When BeAl2Po4 in I-4 is calculated with r2SCAN+rVV10, the electron density-of-states effective mass is 0.14 m₀, the conduction-band effective DOS at room temperature is 1.4e+18 cm^-3, the energy of the next conduction band above the lowest one is 0.35 eV, the effective mass (holes) is 0.43 m₀, the m*_DOS,h is 1.3 m₀ and the valence band effective density of states Nv at room temperature is 3.6e+19 cm^-3.
When cubic Na3Bi is calculated with r2SCAN+rVV10, the electron density-of-states effective mass is 0.033 m₀, the conduction-band effective DOS at room temperature is 1.5e+17 cm^-3, the energy of the next conduction band above the lowest one is 3.86 eV, the effective mass (holes) is 0.71 m₀, the m*_DOS,h is 3.7 m₀ and the valence band effective density of states Nv at room temperature is 1.8e+20 cm^-3.
We ran r²SCAN on SrTe2O6 in P312 and found that its electron density-of-states effective mass is 1.5 m₀, its conduction-band effective DOS at room temperature is 4.8e+19 cm^-3, its energy of the next conduction band above the lowest one is 0.64 eV, its effective mass (holes) is 3.9 m₀, its m*_DOS,h is 5.2 m₀ and its valence band effective density of states Nv at room temperature is 3e+20 cm^-3.
We ran r2SCAN+rVV10 on CsGdTe2 in P63/mmc and found that its electron density-of-states effective mass is 0.92 m₀, its conduction-band effective DOS at room temperature is 2.2e+19 cm^-3, its energy separation to the next conduction band of the same spin is 0.00 eV, its effective mass (holes) is 0.76 m₀, its m*_DOS,h is 2.5 m₀ and its valence band effective density of states Nv at room temperature is 1e+20 cm^-3.